Au1 Mg1 Pd1 Zr1 [#216] by r²SCAN (remark: without LO-TO splitting) -> top optical phonon 249 cm-1
B6 Sc2 W1 [#191] by PET-OMAD-S (machine-learned potential) (remark: without LO-TO splitting) -> top optical phonon 880 cm-1
ordered CaSe0.5Te0.5 [#123] by PBEsol (remark: without LO-TO splitting) -> top optical phonon 215 cm-1
Lu1 N2 Ta1 [#194] by HISS (remark: without LO-TO splitting) -> top optical phonon 719 cm-1